| Crystal | Space group | Theory | Remark | Result | expt. |
|---|---|---|---|---|---|
| La17MnSn6O36 | No. 1 | HSEsol | - | volume per atom 17 A^3/atom | - |
| Sr2NdBiO6 | No. 14 | DFT-HSE06 | 4f levels left out | theoretical Eg 3.6 eV | - |
| CaAl5 (20-21) | No. 191 | r²SCAN+rVV10 | - | specific surface energy 1.0 J/m2 | - |
| CdSe | No. 154 | r²SCAN+rVV10 | - | formation energy from the elements -0.7 eV per atom | CdSe (α, P63mc): formation enthalpy = -143.1 kJ/mol, or -0.7416 eV/atom (298.15 K, selected value from second and third law evaluations, vapour pressure and EMF) |
| HfGeO4 | I41/a | DD-RSH-CAM with spin-orbit coupling | - | theoretical DD-RSH-CAM minimum direct gap minus fundamental gap 0.03 eV | - |
| TiCu3Zn | Pnma | DFT-r2SCAN | - | compression modulus 148 GPa | - |
| popovite (Cu5O2(AsO4)2) | - | DFT-HSE06 | - | theoretical minimum direct band gap 3.40 eV; volumetric mass density 5.16 g cm⁻³; E_hull (compound itself excluded from the hull) 3 meV per atom | - |
| double perovskite La2MgRhO6 | - | DFT-r2SCAN | - | degree of elongation of the equilibrium particle shape 1.03; degree of flatness of the equilibrium particle shape 1.03; Wulff area ratio A_{hkl}/A_total for the dominant form 28 %; surface energy weighted by Wulff facet area fractions 1.411 J/m2; formation energy at a particle size of 5 nm -2.656 eV per atom; sphericity of the equilibrium crystal shape 0.94 | - |
| TmCo6Si4 (20-21) | No. 187 | DFT-r2SCAN | - | specific surface energy 2.2 J/m2 | - |
| ordered Ba0.875Sr0.125TiO3 | No. 107 | r²SCAN+rVV10 | - | theoretical Eg 2.2 eV | - |
| Ag4Ta7(AsF6)F42 | No. 1 | r²SCAN+D4 | - | volume per atom 14 A^3/atom | - |
| Cr16Ta15VO88 | R3m | r²SCAN+rVV10 | - | formation energy from the elements -2.4 eV per atom | - |